[r2SCAN] G-phase Hf₆Co₇Al₁₆: largest atomic magnetic moment = 0.75 Bohr magnetons, saturation magnetic polarisation Js = 0.18 T, magnitude of the spin polarization at the Fermi level = 40 %
[r²SCAN+rVV10] Pb₃₁MnSe₃₂ (Pm3̄m, #221): largest atomic magnetic moment = 4.53 Bohr magnetons, saturation magnetic polarisation Js = 0.00 T, energetic preference for ferromagnetism over the lowest-lying alternative ordering = -3 meV per magnetic atom
[r2SCAN] Ti₁₁O₁₄ (C2/m, #12) (remark: the magnetic order is undecided): largest atomic magnetic moment = 0.54 Bohr magnetons, saturation magnetic polarisation Js = 0.00 T, magnitude of the spin polarization at the Fermi level = 0.00 %
[r2SCAN] Sc₂V₃O₈ (C2/m, #12): largest atomic magnetic moment = 1.22 Bohr magnetons, saturation magnetic polarisation Js = 0.00 T, magnitude of the spin polarization at the Fermi level = 0.00 %, energetic preference for ferromagnetism over the lowest-lying alternative ordering = -15 meV per magnetic atom
[r2SCAN] Ca₄AlZr₄Ge₇O₂₈ (P1, #1) (remark: the magnetic order is undecided): largest atomic magnetic moment = 0.61 Bohr magnetons, saturation magnetic polarisation Js = 0.02 T, energetic preference for ferromagnetism over the lowest-lying alternative ordering = 0.0 meV per magnetic atom
[r2SCAN] antiperovskite Ca₃GeN (remark: the magnetic order is undecided): largest atomic magnetic moment = 0.30 Bohr magnetons, saturation magnetic polarisation Js = 0.06 T, magnitude of the spin polarization at the Fermi level = 44 %, energetic preference for ferromagnetism over the lowest-lying alternative ordering = 2 meV per magnetic atom
[r²SCAN+rVV10] Eu₃Tl₂ (C2/c, #15): largest atomic magnetic moment = 6.96 Bohr magnetons, saturation magnetic polarisation Js = 0.00 T, magnitude of the spin polarization at the Fermi level = 0.00 %, energetic preference for ferromagnetism over the lowest-lying alternative ordering = -18 meV per magnetic atom
[r²SCAN+rVV10] TiV₂Mo (Immm, #71): largest atomic magnetic moment = 0.61 Bohr magnetons, saturation magnetic polarisation Js = 0.00 T, magnitude of the spin polarization at the Fermi level = 0.00 %, energetic preference for ferromagnetism over the lowest-lying alternative ordering = -5 meV per magnetic atom